Relaxed structures from a DFT study of Fe on Al's site in InAl3As4 (P-43m)

They can include metastable forms and reference structures, such as a clean host or a free molecule. Learned potentials proposed many of the starting structures, and made any amorphous part.

A periodic cell (Al17As24FeIn6, charge -1, atomic moments summing to 3.5 μB), relaxed in r2SCAN:
48
Lattice="-5.7807 -5.7807 5.7807 -5.7807 5.7807 5.7807 -5.7807 0 -11.5614" pbc="T T T"
Al -8.681 -0.001 -8.637
As -10.066 -1.521 -7.268
As -7.305 1.525 -7.309
Al -8.666 -2.918 -5.77
In -5.804 0.023 -5.817
Al -8.68 2.861 -5.789
In -11.537 -5.759 -5.75
In -11.587 -0.039 -5.744
As -7.275 -1.496 -4.286
As -10.068 1.496 -4.269
As -10.044 -4.255 -4.25
As -13.089 -1.529 -4.245
Fe -11.564 -2.895 -2.888
Al -5.785 -2.891 -2.9
Al -8.668 -0.003 -2.875
Al -2.892 0.009 -2.889
Al -11.565 2.889 -2.89
As -7.28 -4.281 -1.506
As -10.034 -1.531 -1.536
As -4.277 -1.505 -1.509
As -13.062 1.497 -1.511
As -7.275 1.516 -1.506
As -10.051 4.283 -1.512
Al -8.666 -2.868 -0.011
In -11.537 -0.037 -0.042
In -5.782 0.002 0.002
Al -8.674 2.896 -0.005
As -10.051 -4.279 1.488
As -13.059 -1.516 1.485
As -7.283 -1.498 1.515
As -1.511 -1.494 1.511
As -10.063 1.5 1.491
As -4.284 1.5 1.51
As -7.287 4.279 1.507
Al -11.556 -2.891 2.872
Al -5.793 -2.891 2.908
Al -14.445 0.001 2.857
Al -8.673 0.013 2.891
Al -5.783 2.89 2.9
As -7.295 -4.278 4.296
As -10.06 -1.503 4.264
As -7.284 1.501 4.292
As -4.287 4.28 4.284
Al -8.678 -2.868 5.794
In -11.558 0.001 5.776
Al -8.671 2.897 5.788
As -10.07 1.516 7.289
Al -8.677 -0.004 8.656

A periodic cell (Al17As24FeIn6, charge +1, atomic moments summing to 3.6 μB), relaxed in r2SCAN with forces of up to 0.14 eV/Å left:
48
Lattice="-5.7807 -5.7807 5.7807 -5.7807 5.7807 5.7807 -5.7807 0 -11.5614" pbc="T T T"
As -7.287 -1.484 -10.039
As -10.032 -1.494 -7.296
As -7.301 1.605 -7.3
Al -8.625 -2.874 -5.822
In -11.555 -0.055 -5.763
In -5.738 0.051 -5.811
Al -8.721 2.915 -5.738
As -10.051 -4.177 -4.255
As -7.253 -1.487 -4.319
As -10.079 1.476 -4.264
As -13.088 -1.593 -4.246
Fe -11.565 -2.893 -2.889
Al -14.469 -0.025 -2.858
Al -8.659 -0.026 -2.922
Al -2.89 -0.01 -2.89
Al -11.563 2.896 -2.89
Al -5.804 2.886 -2.889
As -7.251 -4.259 -1.498
As -10.043 -1.595 -1.53
As -4.264 -1.518 -1.504
As -13.047 1.478 -1.516
As -7.305 1.484 -1.514
As -10.054 4.293 -1.524
Al -8.628 -2.91 0.031
In -11.566 -0.051 -0.02
In -5.786 -0.013 -0.015
Al -8.673 2.89 -0.016
As -10.05 -4.26 1.519
As -13.092 -1.49 1.517
As -7.271 -1.502 1.514
As -10.046 1.475 1.474
As -4.315 1.519 1.498
As -7.295 4.266 1.504
Al -5.763 -2.892 2.886
Al -14.439 0.043 2.918
Al -8.674 -0.014 2.89
Al -2.904 0.043 2.861
Al -11.536 2.889 2.865
Al -5.812 2.885 2.918
As -7.295 -4.258 4.263
As -10.074 -1.508 4.265
As -7.301 1.47 4.311
As -4.315 4.292 4.315
In -5.821 -5.729 5.803
Al -8.718 -2.912 5.751
In -11.556 -0.01 5.789
Al -8.67 2.889 5.799
As -10.041 1.484 7.296

A periodic cell (Al17As24FeIn6, charge +3, atomic moments summing to 2.3 μB), relaxed in r2SCAN:
48
Lattice="-5.7807 -5.7807 5.7807 -5.7807 5.7807 5.7807 -5.7807 0 -11.5614" pbc="T T T"
As -7.318 1.596 -7.365
As -10.062 -1.51 -7.278
As -10.091 4.313 -7.243
Al -8.632 -2.842 -5.803
In -11.546 -0.041 -5.754
In -5.707 0.046 -5.828
Al -8.712 2.939 -5.757
As -7.256 -1.465 -4.319
As -10.07 1.5 -4.278
As -10.038 -4.175 -4.18
As -13.104 -1.591 -4.18
Fe -11.568 -2.885 -2.885
Al -8.629 0.026 -2.949
Al -2.889 -0.01 -2.893
Al -11.564 2.898 -2.891
Al -5.779 2.887 -2.888
Al -14.495 0.024 -2.833
As -10.02 -1.598 -1.601
As -7.246 -4.259 -1.518
As -4.26 -1.518 -1.516
As -13.059 1.505 -1.502
As -7.289 1.508 -1.513
As -10.042 4.272 -1.521
Al -8.618 -2.936 0.023
In -11.581 -0.039 -0.031
In -5.789 -0.033 -0.028
In -0.074 0.046 0.039
Al -8.663 2.88 0.002
As -10.047 -4.256 1.511
As -13.065 -1.506 1.501
As -7.283 -1.503 1.502
As -1.522 -1.504 1.52
As -10.034 1.459 1.469
As -4.318 1.522 1.518
As -7.296 4.266 1.514
Al -2.933 -0.011 2.847
Al -11.534 2.887 2.842
Al -5.785 -2.894 2.885
Al -14.411 -0.012 2.935
Al -8.672 -0.027 2.89
Al -5.818 2.887 2.937
As -7.3 -4.252 4.273
As -10.06 -1.506 4.273
As -7.31 1.458 4.314
Al -8.725 -2.93 5.761
In -11.551 -0.03 5.801
Al -8.68 2.876 5.783
As -10.058 1.505 7.295

A periodic cell (Al17As24FeIn6, charge -3, atomic moments summing to 2.5 μB), relaxed in r2SCAN:
48
Lattice="-5.7807 -5.7807 5.7807 -5.7807 5.7807 5.7807 -5.7807 0 -11.5614" pbc="T T T"
Al -8.661 0.003 -8.6
As -10.065 -1.521 -7.257
As -7.282 1.543 -7.315
Al -8.67 -2.93 -5.762
In -5.845 0.002 -5.822
Al -8.678 2.849 -5.804
As -7.293 -1.511 -4.255
As -10.067 1.491 -4.263
As -10.054 -4.235 -4.241
As -13.064 -1.558 -4.23
Fe -11.568 -2.907 -2.895
Al -5.789 -2.889 -2.87
Al -8.697 -0.026 -2.851
Al -2.893 0.035 -2.894
Al -11.567 2.891 -2.894
As -10.065 -1.563 -1.558
As -7.307 -4.28 -1.508
As -4.269 -1.495 -1.498
As -13.052 1.488 -1.513
As -7.281 1.531 -1.521
As -10.05 4.285 -1.514
Al -8.679 -2.843 -0.017
In -11.509 -0.061 -0.049
In -17.276 0.015 0.04
In -5.791 0.029 0.004
Al -8.678 2.894 -0.001
As -10.056 -4.282 1.47
As -13.068 -1.523 1.475
As -7.285 -1.5 1.528
As -1.516 -1.489 1.511
As -10.081 1.523 1.506
As -4.263 1.495 1.512
As -7.285 4.29 1.497
Al -14.463 -0.004 2.824
Al -11.55 -2.889 2.859
Al -5.797 -2.898 2.923
Al -8.675 0.048 2.886
Al -5.776 2.88 2.874
As -7.294 -4.285 4.31
As -10.053 -1.503 4.252
As -7.269 1.518 4.274
As -4.277 4.27 4.256
Al -8.667 -2.855 5.802
In -11.549 0.031 5.767
In -5.831 -0.047 5.832
Al -8.665 2.882 5.788
As -10.066 1.526 7.305
Al -8.644 -0.02 8.635

A periodic cell (Al17As24FeIn6, charge -2, atomic moments summing to 2.7 μB), relaxed in r2SCAN with forces of up to 0.12 eV/Å left:
48
Lattice="-5.7807 -5.7807 5.7807 -5.7807 5.7807 5.7807 -5.7807 0 -11.5614" pbc="T T T"
As -7.284 -1.488 -10.049
Al -8.666 0.008 -8.616
As -10.062 -1.519 -7.264
As -7.268 1.542 -7.332
Al -8.683 -2.941 -5.755
In -5.844 0.019 -5.818
Al -8.662 2.836 -5.805
As -7.289 -1.509 -4.27
As -10.067 1.495 -4.271
As -10.076 -4.238 -4.228
As -13.052 -1.553 -4.226
Fe -11.563 -2.895 -2.891
Al -5.794 -2.89 -2.89
Al -8.693 -0.018 -2.858
Al -2.891 0.018 -2.89
Al -11.567 2.88 -2.889
As -10.07 -1.557 -1.555
As -7.29 -4.28 -1.5
As -4.278 -1.5 -1.506
As -13.063 1.492 -1.506
As -7.282 1.519 -1.506
As -10.062 4.289 -1.513
Al -8.69 -2.853 -0.018
In -17.28 0.019 0.033
In -11.514 -0.044 -0.048
In -5.787 0.008 0.006
Al -8.682 2.907 -0.008
As -10.061 -4.284 1.486
As -13.066 -1.514 1.478
As -7.288 -1.5 1.518
As -10.066 1.515 1.5
As -4.274 1.499 1.504
As -7.283 4.282 1.505
Al -14.46 0.009 2.839
Al -11.563 -2.887 2.865
Al -5.788 -2.889 2.913
Al -8.673 0.022 2.892
Al -5.77 2.891 2.892
As -7.289 -4.282 4.298
As -10.057 -1.506 4.261
As -7.279 1.514 4.282
As -4.273 4.269 4.271
Al -8.655 -2.852 5.804
In -11.555 0.007 5.771
In -5.826 -0.044 5.825
Al -8.662 2.906 5.79
As -10.063 1.519 7.287
Al -8.653 -0.019 8.637

A periodic cell (Al17As24FeIn6, atomic moments summing to 4.2 μB), relaxed in r2SCAN:
48
Lattice="-5.7807 -5.7807 5.7807 -5.7807 5.7807 5.7807 -5.7807 0 -11.5614" pbc="T T T"
As -7.287 1.525 -7.304
In -11.568 -5.77 -5.766
Al -8.667 -2.891 -5.779
In -11.567 -0.019 -5.767
In -5.774 0.01 -5.8
Al -8.679 2.889 -5.779
As -10.063 -4.253 -4.253
As -7.277 -1.494 -4.287
As -10.062 1.501 -4.275
As -13.073 -1.524 -4.25
Fe -11.565 -2.892 -2.888
Al -8.666 0.003 -2.896
Al -2.891 0.003 -2.89
Al -11.565 2.891 -2.89
Al -5.779 2.889 -2.894
As -7.275 -4.278 -1.506
As -10.052 -1.528 -1.532
As -4.275 -1.507 -1.51
As -13.067 1.503 -1.503
As -7.284 1.505 -1.506
As -10.05 4.274 -1.511
Al -8.663 -2.891 -0.004
In -11.557 -0.018 -0.019
In -5.782 -0.005 -0.004
Al -8.669 2.891 -0.001
As -10.054 -4.274 1.499
As -13.065 -1.506 1.5
As -7.287 -1.502 1.505
As -1.512 -1.503 1.51
As -10.056 1.496 1.494
As -4.29 1.502 1.509
As -7.287 4.278 1.507
Al -5.787 -2.892 2.893
Al -14.447 0.002 2.887
Al -8.672 0.001 2.89
Al -2.898 0.001 2.895
Al -11.559 2.889 2.88
Al -5.79 2.889 2.902
As -7.291 -4.272 4.284
As -10.056 -1.506 4.272
As -4.28 -1.511 4.28
As -7.291 1.496 4.289
As -4.287 4.282 4.287
Al -8.683 -2.892 5.787
In -11.559 -0.005 5.78
Al -8.676 2.892 5.784
As -10.062 1.505 7.287
Al -8.68 0.002 8.677

A periodic cell (Al17As24FeIn6, charge +2, atomic moments summing to 2.9 μB), relaxed in r2SCAN with forces of up to 0.19 eV/Å left:
48
Lattice="-5.7807 -5.7807 5.7807 -5.7807 5.7807 5.7807 -5.7807 0 -11.5614" pbc="T T T"
As -7.306 -1.497 -10.031
As -7.322 1.615 -7.361
As -10.057 -1.508 -7.278
As -10.11 4.317 -7.23
Al -8.619 -2.851 -5.807
In -5.706 0.059 -5.843
Al -8.726 2.933 -5.752
In -11.554 -0.061 -5.739
As -7.238 -1.462 -4.333
As -10.077 1.49 -4.276
As -10.031 -4.163 -4.187
As -13.109 -1.592 -4.165
Al -8.623 0.02 -2.954
Fe -11.567 -2.9 -2.888
Al -2.889 -0.008 -2.891
Al -11.564 2.899 -2.891
Al -5.782 2.883 -2.886
Al -14.504 0.02 -2.827
As -10.02 -1.598 -1.611
As -7.228 -4.271 -1.52
As -4.262 -1.52 -1.519
As -13.052 1.495 -1.502
As -7.29 1.495 -1.515
As -10.038 4.279 -1.531
Al -8.609 -2.937 0
In -11.571 -0.059 -0.047
In -5.783 -0.019 -0.022
Al -8.66 2.887 -0.008
In -0.074 0.059 0.057
As -10.041 -4.25 1.502
As -13.068 -1.505 1.499
As -7.281 -1.505 1.493
As -10.033 1.457 1.461
As -4.337 1.508 1.519
As -7.294 4.266 1.517
Al -11.526 2.888 2.841
Al -5.784 -2.895 2.883
Al -14.402 0.005 2.925
Al -8.674 -0.032 2.89
Al -2.941 0.008 2.856
Al -5.822 2.887 2.94
As -7.303 -4.245 4.282
As -10.063 -1.511 4.283
As -7.312 1.455 4.322
Al -8.736 -2.934 5.783
In -11.556 -0.018 5.795
Al -8.683 2.885 5.792
As -10.057 1.496 7.296

A periodic cell (Al35As48FeIn12, charge -1, atomic moments summing to 3.5 μB), relaxed in r2SCAN:
96
Lattice="5.7807 11.5614 5.7807 5.7807 5.7807 -11.5614 -5.7807 11.5614 -5.7807" pbc="T T T"
In 0.03 17.386 -17.305
Al 0.001 14.461 -14.45
Al 2.896 23.107 -14.426
As 4.268 13.064 -13.061
As 1.499 15.852 -13.066
In 0.002 11.574 -11.567
Al 2.881 14.457 -11.567
In -0.036 17.388 -11.601
Al 2.89 20.255 -11.57
In 5.777 23.137 -11.559
Al 2.892 8.693 -11.546
In 5.748 11.533 -11.525
As 1.504 13.079 -10.054
As -1.501 15.848 -10.065
As 4.282 15.834 -10.064
As 1.509 18.849 -10.066
As 4.286 21.617 -10.054
As 4.258 10.028 -10.029
As 7.294 18.844 -10.046
Al 0.005 8.669 -8.671
Fe 5.783 8.665 -8.669
Al 2.888 11.545 -8.696
Al -2.882 11.553 -8.668
Al 5.783 14.441 -8.673
Al -0.001 14.459 -8.683
Al 2.887 17.335 -8.684
Al 8.681 17.334 -8.66
Al 5.784 20.235 -8.671
Al 2.893 23.118 -8.675
Al 8.669 23.117 -8.666
Al 2.886 5.776 -8.645
As 4.238 7.315 -7.321
As 7.307 10.03 -7.311
As 1.502 10.055 -7.282
As -1.5 13.076 -7.303
As 4.27 13.058 -7.297
As 1.506 15.837 -7.287
As 7.284 15.832 -7.281
As 4.269 18.847 -7.3
As 10.05 18.853 -7.278
As 1.502 21.618 -7.287
As 7.278 21.614 -7.287
As 4.264 24.638 -7.292
Al 2.886 2.892 -5.773
In 0 5.784 -5.777
Al 2.887 8.642 -5.785
Al -2.885 8.673 -5.779
In 5.811 11.534 -5.821
In -0.002 11.564 -5.787
Al -2.889 14.426 -5.769
Al 2.894 14.44 -5.788
Al 8.681 14.457 -5.771
In 0.001 17.347 -5.782
In 5.782 17.349 -5.781
Al 2.894 20.23 -5.785
As 1.503 7.279 -4.256
As -1.489 10.044 -4.276
As 4.282 10.053 -4.295
As 1.51 13.064 -4.272
As 7.287 13.061 -4.28
As -1.496 15.839 -4.281
As 4.277 15.83 -4.284
As 10.062 15.852 -4.275
As 7.287 18.844 -4.272
As 1.514 18.851 -4.271
As 4.282 21.617 -4.285
As -4.244 13.091 -4.243
Al 0.001 2.888 -2.877
Al 2.882 5.763 -2.881
Al -0.002 8.656 -2.882
Al 5.782 8.668 -2.902
Al 2.892 11.54 -2.899
Al -2.888 11.558 -2.915
Al 0 14.45 -2.891
Al 5.778 14.438 -2.894
Al 2.892 17.33 -2.891
Al 0.014 20.241 -2.883
As 1.499 4.271 -1.485
As 4.271 7.288 -1.515
As 1.504 10.048 -1.5
As -1.509 13.069 -1.511
As 4.26 13.063 -1.516
As 1.502 15.838 -1.497
As 7.267 15.821 -1.502
As 4.269 18.846 -1.513
As -1.501 18.866 -1.513
As 1.505 21.63 -1.494
Al 2.888 8.659 0.006
In 0 11.571 -0.005
In 5.779 11.568 -0.003
Al 2.89 14.448 0.004
As 1.511 7.273 1.512
As 4.282 10.053 1.503
As 7.288 13.063 1.515
As 4.276 15.834 1.507
As 1.512 18.853 1.511

A periodic cell (Al35As48FeIn12, charge +1, atomic moments summing to 3.6 μB), relaxed in r2SCAN:
96
Lattice="5.7807 11.5614 5.7807 5.7807 5.7807 -11.5614 -5.7807 11.5614 -5.7807" pbc="T T T"
As 1.507 18.862 -15.8
Al -0.001 14.46 -14.451
Al 2.899 17.336 -14.437
As 4.269 13.069 -13.065
As 1.5 15.835 -13.057
Al 2.878 8.677 -11.555
In -0.007 11.576 -11.566
Al 2.89 14.456 -11.552
In -0.004 17.366 -11.572
Al 2.899 20.233 -11.556
In 5.781 23.131 -11.558
In 5.772 5.808 -11.549
In 5.773 11.572 -11.543
As 7.289 13.07 -10.051
As -1.515 15.844 -10.063
As 4.281 15.836 -10.056
As 1.505 18.849 -10.055
As 4.282 21.616 -10.054
As 4.281 10.024 -10.021
As 1.493 13.076 -10.049
As 7.285 24.632 -10.047
Fe 5.78 8.673 -8.669
Al -2.896 11.569 -8.668
Al 2.882 11.574 -8.671
Al -0.007 14.472 -8.664
Al 5.783 14.454 -8.668
Al 2.892 17.341 -8.673
Al 8.67 17.34 -8.663
Al 0.007 20.234 -8.666
Al 5.782 20.23 -8.668
Al 2.894 23.116 -8.669
Al 8.667 23.121 -8.667
As 4.27 7.3 -7.323
As 7.287 10.022 -7.318
As 1.498 10.059 -7.294
As -1.522 13.079 -7.276
As 4.271 13.072 -7.29
As 1.507 15.837 -7.28
As 7.283 15.837 -7.281
As 4.264 18.855 -7.29
As 10.05 18.86 -7.285
As 1.503 21.621 -7.279
As 7.278 21.62 -7.282
As 4.267 24.639 -7.295
Al -2.897 8.672 -5.773
Al 2.891 8.692 -5.786
In -0.003 11.578 -5.779
In 5.782 11.564 -5.798
Al -2.895 14.485 -5.767
Al 2.889 14.453 -5.773
Al 8.668 14.453 -5.781
In 0.006 17.358 -5.778
In 5.773 17.352 -5.787
Al 2.889 20.238 -5.776
As 1.511 7.285 -4.286
As -1.5 10.054 -4.28
As 4.29 10.053 -4.281
As 1.513 13.062 -4.27
As 7.292 13.057 -4.28
As -1.493 15.842 -4.265
As 4.281 15.836 -4.279
As 10.056 15.837 -4.282
As 7.278 18.85 -4.272
As 1.512 18.852 -4.265
As 4.273 21.628 -4.276
Al -0.004 2.896 -2.892
Al 2.888 5.788 -2.886
Al 0.007 8.674 -2.889
Al 2.894 11.553 -2.889
Al 5.775 14.443 -2.896
Al 0.01 14.451 -2.884
Al 2.889 17.335 -2.887
Al 8.657 17.334 -2.9
Al 0.002 20.241 -2.885
Al 5.768 20.236 -2.891
As 1.489 4.283 -1.497
As 4.273 7.29 -1.506
As 1.506 10.051 -1.498
As -1.503 13.069 -1.506
As 4.267 13.067 -1.509
As 1.506 15.836 -1.498
As 7.275 15.832 -1.507
As -1.503 18.857 -1.504
As 4.263 18.854 -1.51
As 1.504 21.628 -1.491
Al 2.897 8.674 0.005
In 0.006 11.569 0.005
In 5.777 11.568 0
Al 2.892 14.452 0.005
Al 8.665 14.453 -0.003
In 5.771 17.349 -0.005
As 4.278 10.059 1.511
As 1.512 13.068 1.513
As 7.282 13.072 1.51
As 4.274 15.842 1.505
Al 2.897 5.792 2.894

A periodic cell (Al35As48FeIn12, charge -2, atomic moments summing to 2.7 μB), relaxed in r2SCAN:
96
Lattice="5.7807 11.5614 5.7807 5.7807 5.7807 -11.5614 -5.7807 11.5614 -5.7807" pbc="T T T"
As 1.506 18.893 -15.783
Al 0.002 14.464 -14.45
Al 2.889 11.558 -14.446
Al 2.878 23.089 -14.409
As 4.269 13.071 -13.07
As 1.498 15.857 -13.069
As 4.263 18.847 -13.076
In 0.013 11.572 -11.57
Al 2.877 14.457 -11.578
In -0.064 17.389 -11.61
Al 2.87 20.267 -11.585
In 5.769 23.136 -11.559
Al 2.912 8.704 -11.533
In 5.722 11.519 -11.519
As 7.289 13.045 -10.051
As 1.512 13.075 -10.055
As -1.501 15.836 -10.051
As 4.281 15.828 -10.064
As 1.507 18.842 -10.072
As 4.28 21.612 -10.056
As 4.284 10.005 -10.01
As 7.292 18.838 -10.044
Al 0.015 8.664 -8.671
Fe 5.781 8.666 -8.672
Al -2.875 11.543 -8.668
Al 2.907 11.528 -8.711
Al 0 14.444 -8.683
Al 5.784 14.432 -8.672
Al 2.882 17.333 -8.688
Al 8.686 17.333 -8.654
Al 0.001 20.224 -8.689
Al 5.783 20.238 -8.671
Al 2.895 23.122 -8.675
Al 2.907 5.785 -8.621
As 4.272 7.335 -7.343
As 1.514 10.047 -7.284
As 7.279 10.003 -7.334
As 4.274 13.049 -7.294
As -1.496 13.066 -7.302
As 1.507 15.828 -7.289
As 7.286 15.827 -7.28
As 4.273 18.84 -7.3
As 10.054 18.845 -7.273
As 1.504 21.615 -7.289
As 7.286 21.608 -7.289
As 4.267 24.637 -7.286
Al 2.887 2.89 -5.764
In 0.008 5.782 -5.768
Al 2.907 8.617 -5.798
Al -2.882 8.669 -5.786
In 0.003 11.549 -5.794
In 5.84 11.519 -5.826
Al -2.903 14.398 -5.758
Al 2.899 14.43 -5.791
Al 8.687 14.459 -5.76
In -0.007 17.332 -5.783
In 5.793 17.35 -5.773
Al 2.896 20.224 -5.787
In -5.719 11.606 -5.735
As -1.492 10.043 -4.278
As 4.283 10.05 -4.299
As 1.509 13.059 -4.273
As 7.286 13.07 -4.27
As -1.505 15.832 -4.28
As 4.279 15.826 -4.282
As 10.066 15.856 -4.273
As 1.511 18.842 -4.278
As 7.299 18.84 -4.268
As 4.289 21.61 -4.292
As 1.511 7.278 -4.25
Al 0.002 2.883 -2.87
Al 2.876 5.748 -2.875
Al -0.005 8.653 -2.888
Al 2.893 11.53 -2.904
Al -2.906 11.57 -2.937
Al -0.007 14.444 -2.892
Al 5.782 14.44 -2.885
Al 2.892 17.326 -2.892
Al 0.013 20.232 -2.885
As 1.498 4.264 -1.477
As 4.269 7.283 -1.515
As 1.5 10.046 -1.501
As 4.258 13.06 -1.516
As 1.498 15.835 -1.496
As 7.271 15.82 -1.496
As 4.276 18.837 -1.514
As -1.507 18.864 -1.515
As 1.508 21.614 -1.508
Al 2.88 8.65 0.007
In -0.009 11.571 -0.009
In 5.779 11.564 -0.002
Al 2.888 14.444 0.007
As 4.279 10.047 1.501
As 7.289 13.053 1.518
As 4.276 15.831 1.509
As 1.511 18.851 1.505

A periodic cell (Al35As48FeIn12, atomic moments summing to 4.2 μB), relaxed in r2SCAN:
96
Lattice="5.7807 11.5614 5.7807 5.7807 5.7807 -11.5614 -5.7807 11.5614 -5.7807" pbc="T T T"
As 1.514 18.868 -15.812
Al 0 14.453 -14.451
As 4.264 13.067 -13.068
As 1.499 15.843 -13.063
In 5.785 5.801 -11.551
Al 2.884 8.678 -11.557
In -0.001 11.569 -11.562
Al 2.885 14.455 -11.559
In -0.012 17.362 -11.571
Al 2.894 20.239 -11.56
In 5.77 11.557 -11.548
As -1.51 15.842 -10.06
As 4.281 15.836 -10.061
As 1.51 18.851 -10.057
As 4.284 21.618 -10.056
As 4.281 10.029 -10.032
As 1.505 13.072 -10.05
As 7.291 13.061 -10.048
As 7.288 24.627 -10.049
Al 0.001 8.671 -8.671
Fe 5.782 8.666 -8.669
Al 2.887 11.552 -8.676
Al 5.782 14.449 -8.671
Al 0 14.461 -8.672
Al 2.889 17.334 -8.675
Al 0.002 20.231 -8.674
Al 5.782 20.229 -8.671
Al 2.892 23.112 -8.671
Al 8.67 23.113 -8.67
As 4.262 7.31 -7.311
As 7.282 10.033 -7.305
As 1.499 10.058 -7.282
As -1.512 13.073 -7.298
As 4.268 13.066 -7.297
As 1.507 15.837 -7.28
As 7.283 15.837 -7.283
As 4.265 18.852 -7.295
As 10.047 18.857 -7.286
As 1.501 21.616 -7.282
As 7.278 21.618 -7.286
As 4.267 24.633 -7.294
In -0.003 5.788 -5.784
Al -2.892 8.668 -5.775
Al 2.885 8.669 -5.779
In -0.003 11.572 -5.78
In 5.787 11.558 -5.795
Al 2.894 14.447 -5.779
Al -2.887 14.451 -5.778
Al 8.674 14.455 -5.779
In 5.779 17.35 -5.784
In 0.001 17.352 -5.782
Al 2.89 20.232 -5.779
As 1.504 7.285 -4.269
As -1.497 10.052 -4.279
As 4.282 10.054 -4.285
As 1.511 13.068 -4.269
As 7.295 13.064 -4.275
As -1.499 15.839 -4.28
As 4.279 15.839 -4.28
As 10.061 15.842 -4.276
As 7.288 18.848 -4.271
As 1.512 18.851 -4.267
As 4.279 21.618 -4.279
Al -0.001 2.89 -2.888
Al 2.884 5.775 -2.885
Al 0.001 8.669 -2.883
Al -2.887 11.554 -2.893
Al 2.895 11.553 -2.894
Al 5.779 14.445 -2.896
Al 0.001 14.451 -2.889
Al -2.886 17.333 -2.885
Al 2.89 17.333 -2.888
Al 8.665 17.334 -2.887
Al 0.002 20.237 -2.889
Al 2.89 23.116 -2.891
As 1.498 4.274 -1.495
As 4.268 7.292 -1.513
As 1.506 10.057 -1.502
As -1.513 13.072 -1.511
As 4.266 13.071 -1.512
As 1.502 15.835 -1.5
As 7.277 15.829 -1.503
As -1.509 18.856 -1.512
As 4.266 18.854 -1.513
As 1.504 21.621 -1.496
Al 2.888 8.667 0.003
In 0 11.568 -0.001
In 5.779 11.568 -0.001
Al 8.669 14.45 0.001
Al 2.89 14.451 0.003
In -0.003 17.348 -0.001
As 4.277 10.056 1.501
As 1.512 13.065 1.512
As 7.288 13.068 1.511
As 4.28 15.837 1.501
Al 2.894 11.554 2.895

A periodic cell (Al17As24FeIn6, charge +2, net moment 3 μB), relaxed in HSE06 with forces of up to 0.12 eV/Å left:
48
Lattice="-5.7807 -5.7807 5.7807 -5.7807 5.7807 5.7807 -5.7807 0 -11.5614" pbc="T T T"
As -10.06 -1.512 -7.278
As -7.359 1.595 -7.339
As -10.105 4.318 -7.23
Al -8.612 -2.849 -5.816
In -5.7 0.055 -5.839
In -11.549 -0.057 -5.741
Al -8.733 2.936 -5.742
As -7.243 -1.459 -4.334
As -10.083 1.493 -4.271
As -9.995 -4.181 -4.209
As -13.141 -1.572 -4.186
Al -8.619 0.03 -2.955
Fe -11.566 -2.899 -2.886
Al -2.89 -0.014 -2.891
Al -11.564 2.905 -2.89
Al -5.779 2.881 -2.887
Al -14.508 0.03 -2.828
As -9.986 -1.574 -1.587
As -7.228 -4.274 -1.519
As -4.267 -1.522 -1.517
As -13.047 1.497 -1.51
As -7.287 1.499 -1.515
As -10.032 4.278 -1.53
Al -8.603 -2.939 0.006
In -11.577 -0.056 -0.044
In -5.787 -0.018 -0.021
Al -8.661 2.883 -0.006
In -0.08 0.054 0.052
As -10.036 -4.251 1.505
As -13.064 -1.509 1.501
As -7.28 -1.506 1.497
As -1.528 -1.5 1.529
As -10.036 1.455 1.463
As -4.335 1.506 1.517
As -7.291 4.263 1.516
Al -11.531 2.889 2.841
Al -5.788 -2.896 2.884
Al -14.397 0.002 2.924
Al -8.672 -0.033 2.89
Al -2.946 0.002 2.854
Al -5.819 2.887 2.938
As -7.308 -4.247 4.279
As -10.064 -1.511 4.278
As -7.309 1.454 4.32
Al -8.741 -2.933 5.778
In -11.553 -0.017 5.796
Al -8.683 2.882 5.79
As -10.061 1.502 7.296

A periodic cell (Al17As24FeIn6, charge +1, net moment 4 μB), relaxed in HSE06 with forces of up to 0.17 eV/Å left:
48
Lattice="-5.7807 -5.7807 5.7807 -5.7807 5.7807 5.7807 -5.7807 0 -11.5614" pbc="T T T"
As -10.052 -1.519 -7.277
As -7.369 1.553 -7.331
In -11.576 -5.751 -5.761
Al -8.638 -2.892 -5.801
In -5.723 0.043 -5.825
Al -8.715 2.929 -5.757
In -11.532 -0.056 -5.739
As -10.031 -4.254 -4.282
As -7.276 -1.465 -4.311
As -10.07 1.494 -4.262
Fe -11.52 -2.896 -2.882
Al -8.65 0.015 -2.892
Al -2.888 -0.007 -2.895
Al -11.569 2.901 -2.89
Al -5.785 2.884 -2.893
Al -14.49 0.013 -2.834
As -7.264 -4.267 -1.511
As -10.028 -1.512 -1.513
As -4.266 -1.51 -1.505
As -13.042 1.495 -1.504
As -7.283 1.511 -1.504
As -10.043 4.289 -1.532
Al -8.637 -2.886 0.001
In -11.544 -0.016 -0.009
In -5.796 -0.02 -0.021
Al -8.673 2.893 -0.001
As -10.042 -4.258 1.498
As -13.053 -1.505 1.498
As -7.278 -1.499 1.511
As -1.506 -1.496 1.503
As -10.052 1.498 1.499
As -4.322 1.491 1.495
As -7.283 4.268 1.51
Al -2.933 -0.01 2.844
Al -5.79 -2.894 2.887
Al -14.424 0.016 2.881
Al -8.678 -0.011 2.891
Al -11.544 2.904 2.872
Al -5.801 2.872 2.91
As -7.29 -4.275 4.276
As -10.064 -1.508 4.278
As -7.293 1.459 4.322
As -4.319 4.282 4.299
Al -8.716 -2.936 5.763
In -11.561 -0.002 5.784
Al -8.675 2.886 5.795
As -7.364 -1.563 7.342
As -10.058 1.496 7.295
